## acid hydrolysis of the Si–O bond in the SiO₂ cluster model SiF₃-OSi(OH)₃ by aqueous H₃O⁺, 4 further explicit waters, etchant at 1 mol/L, associative path
ωB97M-V/SMD//B3LYP-D4 results
remark: this method missed its lab check; probably too high, as the hydronium must stay beside the bond
contribution of the gas-phase electronic energy to Δ‡G at T = 25 °C: 45.0 kJ/mol
implicit solvation contribution to the free energy barrier at 25 °C: -65.5 kJ/mol
ZPE contribution to ΔG‡ at 25 °C: 8.4 kJ/mol
thermal enthalpy component of the free energy barrier at 25 °C: -7.4 kJ/mol
entropy term (-TΔS) of the free energy barrier at 25 °C: 70.4 kJ/mol

## the aqueous oxidation of the Ge-Si bond of Ge(SiH3)3-SiH3 (a cluster model of SiGe) by H2O2 with HCl, 3 further explicit waters, etchant at 1 mol/L, its parts already together, one-step oxidation
ωB97M-V/SMD//B3LYP-D4 results
remark: this method missed its lab check; ωB97M-V's barriers for Ge and SiGe are far above those from measured etch rates
contribution of the gas-phase electronic energy to Δ‡G at T = 25 °C: 63.9 kJ/mol
implicit solvation contribution to the free energy barrier at 25 °C: 20.0 kJ/mol
ZPE contribution to ΔG‡ at 25 °C: -1.2 kJ/mol
thermal enthalpy component of the free energy barrier at 25 °C: 0.7 kJ/mol
entropy term (-TΔS) of the free energy barrier at 25 °C: 53.7 kJ/mol

## the aqueous cleavage of the Si-C bond of SiF3-CH2CH2SiH3 (a cluster model of SiC or SiCO) by OH⁻, 3 further explicit waters, etchant at 1 mol/L, associative path
ωB97M-V/SMD//B3LYP-D4 results
remark: this method missed its lab check
contribution of the gas-phase electronic energy to Δ‡G at T = 25 °C: 148.4 kJ/mol
implicit solvation contribution to the free energy barrier at 25 °C: -4.5 kJ/mol
ZPE contribution to ΔG‡ at 25 °C: -9.3 kJ/mol
thermal enthalpy component of the free energy barrier at 25 °C: -5.0 kJ/mol
entropy term (-TΔS) of the free energy barrier at 25 °C: 12.6 kJ/mol

## the aqueous cleavage of the Ge-O bond of Ge(OGeH3)2(OH)-OGeH3 (a cluster model of GeO2) by H3PO4, 3 further explicit waters, etchant at 1 mol/L, associative path
ωB97M-V/SMD//B3LYP-D4 results
remark: this method missed its lab check
contribution of the gas-phase electronic energy to Δ‡G at T = 25 °C: -58.9 kJ/mol
implicit solvation contribution to the free energy barrier at 25 °C: 18.3 kJ/mol
ZPE contribution to ΔG‡ at 25 °C: 10.0 kJ/mol
thermal enthalpy component of the free energy barrier at 25 °C: -9.4 kJ/mol
entropy term (-TΔS) of the free energy barrier at 25 °C: 80.4 kJ/mol

## the aqueous cleavage of the Ga-N bond of Ga(OH)2(H2O)-NH2 (a cluster model of GaN) by acid hydrolysis with H3O⁺, 3 further explicit waters, etchant at 1 mol/L, hydrolysis
ωB97M-V/SMD//B3LYP-D4 results
remark: this method missed its lab check; the metal has fewer neighbors than in many solids, so may react far more easily than its film; the metal may hold too few waters; ωB97M-V's barriers on metals are below measured ones
contribution of the gas-phase electronic energy to Δ‡G at T = 25 °C: 20.2 kJ/mol
implicit solvation contribution to the free energy barrier at 25 °C: 28.4 kJ/mol
ZPE contribution to ΔG‡ at 25 °C: -3.1 kJ/mol
thermal enthalpy component of the free energy barrier at 25 °C: -1.8 kJ/mol
entropy term (-TΔS) of the free energy barrier at 25 °C: 6.6 kJ/mol

## acid hydrolysis of the Y–O bond in the Y₂O₃ cluster model Y(OH)F(H₂O)-OY(OH)₂(H₂O) by aqueous H₃O⁺, 3 further explicit waters, etchant at 1 mol/L, hydrolysis
ωB97M-V/SMD//B3LYP-D4 results
remark: this method missed its lab check; the metal has fewer neighbors than in many solids, so may react far more easily than its film; the metal may hold too few waters; ωB97M-V's barriers on metals are below measured ones; forms with a further bridge, which can be much lower, were left out
contribution of the gas-phase electronic energy to Δ‡G at T = 25 °C: 45.5 kJ/mol
implicit solvation contribution to the free energy barrier at 25 °C: 2.3 kJ/mol
ZPE contribution to ΔG‡ at 25 °C: -1.0 kJ/mol
thermal enthalpy component of the free energy barrier at 25 °C: -4.4 kJ/mol
entropy term (-TΔS) of the free energy barrier at 25 °C: 8.3 kJ/mol